Computed values

Within DFT (PBEsol), Hf₃CdHg₂Ga₆ (space group C2/m) (external pressure of 6 GPa) is found to have a DOS near EF (about ±0.4 eV) of 0.307 states/eV per atom.
Within r2SCAN+rVV10, La₄NiPt₃Sn₂ (space group Cm) (+2% biaxial strain parallel to (010)) is found to have a DOS near EF (about ±0.2 eV) of 0.606 states/eV per atom.
Ca₂ZnO₃ (space group P3̄m1) was studied in DFT (PBEsol), where its C33 equals 228.6 GPa, its C44 equals 57.44 GPa, its Voigt-Reuss-Hill Poisson ratio ν_VRH equals 0.340, its isotropic aggregate VP equals 6.684 km/s, its polycrystalline transverse sound velocity equals 3.293 km/s and its Debye temperature from elastic constants equals 478.7 K.
Within HSE06 hybrid DFT, RbLuTe₂ (space group P6₃/mmc) is found to have an atomic volume of 36.5 Å^3/atom.
Within r2SCAN meta-GGA, Sr2Pd3CuBi4 (space group P-4m2) (-0.8% uniaxial strain along [100]) is found to have a unit cell dimension c of 11.15 Å, a crystallographic density Dx of 9.126 g cm⁻³, a mean nearest-neighbour distance of 2.903 Å, a shortest center-to-vertex distance in the Pd coordination polyhedron of 2.713 Å, a longest Pd–X distance (X = first-shell neighbor) of 2.803 Å and an avg. transverse strain εT of 0.331 %.
ordered Sn₂Ge₂H₃Cl₅ (space group P1̄) was studied in rVV10, where its atomic volume equals 24.0 Å^3/atom.
Experimentally, RhSi (cubic, P213) has a density of 8.51 g/cm³. Within r2SCAN meta-GGA, RhSi (space group C2/m) is found to have a crystallographic density Dx of 8.364 g cm⁻³, a mean nearest-neighbour distance of 2.425 Å, a cell parameter a of 8.526 Å, a lattice parameter b of 3.016 Å, a unit cell dimension c of 4.165 Å and a ∠(a, c) of the conventional cell of 103.8 deg.
Sr₂TiNbO₆ (space group Fm3̄m) was studied in r2SCAN meta-GGA, where its atomic volume equals 12.6 Å^3/atom.
Within PET-OMat-S (machine-learned potential), Ta₅Fe₄Cu (space group P4/mmm) is found to have a bulk modulus B of 194 GPa.
ordered NbMo₀.₅W₀.₅S₄ (space group Pmm2) was studied in r2SCAN+D3(BJ), where its E_f equals -1.15 eV atom⁻¹.
Within HSE06+D3(BJ), C₁₈H₈N₄O₂ (space group C2/m) (remark: doubtful) is found to have a reciprocal of the direction-averaged inverse hole effective mass of 2.109 mₑ.
HfSnPtSe₆ (space group R3) (external pressure of 1 GPa) was studied in r2SCAN+D3(BJ), where its calculated VBM–CBM gap equals 0.78 eV.
Within DFT-LDA, cubic ZrO₂ (space group Fm3̄m) (remark: doubtful: it includes the strain energy of another functional's geometry) is found to have a relative total energy (Pca21 phase taken as zero) of 17.97 meV atom⁻¹.
Within MACE-MPA-0 (machine-learned potential), Pd₁₂CoSn₃ (space group P4/mmm) is found to have a Hill-averaged shear modulus GH of 55.60 GPa, a Young's modulus (Voigt–Reuss–Hill average) of 148.2 GPa, a C11 of 200.1 GPa, a C12 of 120.0 GPa, a C13 of 123.8 GPa and a C33 of 194.8 GPa.
Mn₁₆GaGe (space group C2/m) was studied in HSE06 hybrid DFT, where its calculated VBM–CBM gap equals 0.00 eV.
Within OFR2, Pt₃Pb₇ (space group Im3̄m) is found to have a DOS near EF (about ±0.4 eV) of 0.500 states/eV per atom.